Computed values

LuMn6Sn6 (space group P6/mmm, no. 191), Pb substitutional on Sn (site 2 of 3), substituted fraction x = 1/18 by r2SCAN meta-GGA => cell length a 5.660 Å, c-axis length 9.173 Å, ⟨d⟩ from the doped site to its 6 NNs 2.886 Å, change in cell volume per atom 0.841 %